Calculated properties

With DD-r2SCAN, we obtain for Cl on O's site in Cu2O in Pn-3m (net spin 0 μB at charge +1 and 1 μB at charge 0) (remark: it has rearranged away from the named sites; one charge is never the lowest (negative U); one vibration describes it poorly; such barriers missed their lab check, and real ones can be far lower) a classical capture barrier from the configuration-coordinate curves (hole capture at charge 0) of 0.45 eV.
With r²SCAN, we obtain for substitutional Y in cubic copper in No. 225 (remark: not checked against measurements) a solution energy (against bulk Y) of 0.86 eV.
With r2SCAN+rVV10, we obtain for the etch step (*N)3Si(NH2) + HF(g) → (*N)2SiF(NH2) + *NH (HF breaking the Si-N back bond) on (10-10) face of beta-Si3N4 carrying 4.5 NH2 and 4.5 NH groups per square nanometer (1.32 nm² surface cell) (remark: charges from the smooth valence density) a total Bader charge of the atoms that came from the gas (at the transition state) of -0.25 e and a total Bader charge of the atoms that came from the gas (with the products adsorbed) of -0.39 e.
Calculations on a C atom (bonded to 3 H and Si; one of 2 alike) of intact adsorbed SiMe2(NMe2)2 on bare (110) face of GaAs (at a coverage of 0.74/nm²) with r2SCAN ΔSCF on r2SCAN+rVV10 geometries (remark: its lab check passed, but had no case like this) yield a core-level C 1s binding energy (from the vacuum level of the adsorbate-free surface, calibrated to one measured line) of 289.58 eV.
With r2SCAN+rVV10, we obtain for CH4 adsorbed on Ge(111)-(1×1)-Cl with monolayer Cl termination of the top Ge atoms (coverage 0.80 × 10¹⁴ cm⁻², molecular state) a net Bader charge on the adsorbate of 0.00 e and a vacuum level shift on adsorption of 0.00 eV.
With HISS, we obtain for GeO2/Ge(111) interface with a nearby oxygen vacancy (interface 1, depth 3.0 Å into a-GeO2, 2 germanium neighbors) (remark: one site in one model; not converged with the cell's size; the same calculation in HSE06 missed its lab check) an effective correlation energy U (charge +1) of -2.05 eV.
Calculations on an O atom (bonded to 1 H at 0.97 Å and 3 Zr at 2.18 to 2.31 Å; bonded to the added H; 4.0 Å into the amorphous ZrO2 from the interface) at interstitial H (charge +1; 4.1 Å into the amorphous ZrO2 from the interface) in a stack of bilayer of a-ZrO2 on top of a-Al2O3 with HSE06 ΔSCF (remark: atoms' shifts narrowly missed their lab check; one small model of the interface) yield a core-level O 1s binding-energy shift (relative to the mean line inside the amorphous ZrO2 without the defect) of 2.14 eV.
Calculations on the reaction CF3C(O)2CHC(CF3)O* + O* → CF3C(O)2CC(CF3)O* + OH* on Ir(100) with rev-vdW-DF2 yield a C-H distance in the transition state (breaking bond) of 1.44 Å, a H-O distance in the transition state (forming bond) of 1.27 Å, a magnitude of the transition state's imaginary frequency (rigid slab) of 1541 cm-1, a net Bader charge on the adsorbate in the transition state of -1.87 e and a zero-point correction to the forward barrier of -0.14 eV.
Calculations on a slab model of the tetragonal Hf0.5Zr0.5O2 (101) surface (P42/nmc, free-standing, 6 cation layers) (indexing cell 3.6 × 3.6 × 5.2 Å, Hf–Zr alternating-plane order, bare faces, 2 Nd-for-Hf and 1 O vacancy per 45 Å² cell, dopants in the surface cation layer) with PBEsol on r2SCAN+rVV10 geometries (remark: not checked against measurements; the doped film is only metastable) yield a solution energy (taking up hexagonal Nd2O3 and giving off monoclinic HfO2) of -1.038 eV per Nd and a change on doping in the vacuum-level step (face near the dopants minus far face) of -0.28 eV.
Calculations on an O interstitial near the Al2O3/Al0.25Ga0.75N(0001) interface (5.9 Å into the Al0.25Ga0.75N from interface 1, the Ga face, (0001), of Al0.25Ga0.75N against Al2O3, bonded to 1 Al + 3 Ga at charge +2, bonded to 1 Al + 2 Ga at charge -2) with HISS (remark: one site in one model; a metastable level in HSE06; the same calculation in HSE06 missed its lab check) yield a transition level above valence band of Al0.25Ga0.75N (0/-1) of 4.02 eV.
Calculations on a defect pair of Mg on the Si site and a Si-site vacancy in 4H-carborundum (ground-state configuration in each charge state) with DD-r2SCAN (remark: the spin is unsure; not checked against measurements) yield a relaxation volume (charge +1, Fermi level at the valence band top) of 9.1 Å³, a relaxation volume (charge +1, Fermi level at the conduction band bottom) of 9.6 Å³, a slope of the formation energy with tensile biaxial strain in the (001) plane (charge +1, Fermi level at the valence band top) of -202 meV/%, a slope of the formation energy with tensile strain under uniaxial stress along [100] (charge +1, Fermi level at the valence band top, minimum over orientations) of -140 meV/% and a slope of the formation energy with tensile strain under uniaxial stress along [100] (charge +1, Fermi level at the valence band top, maximum over orientations) of 24 meV/%.
Calculations on an ordered monolayer of the alcohol C18H38O (R-OH → RO* + H*, R = octadecyl, H* on a surface anion) on bare tetragonal SrTiO3(001), TiO2-ended with rev-vdW-DF2 (remark: this kind of calculation missed its lab check; at one density or more, protons moved, so the layer isn't quite the equation's product) yield a packing density with the lowest energy per molecule (out of 3.3 and 4.95) of 3.30 molecules/nm².